DFT results

tellurium(VI) oxide [R32] by an estimate of the branch point (r²SCAN+rVV10) → charge neutrality level (CNL) measured from the top of the valence band 3.02 eV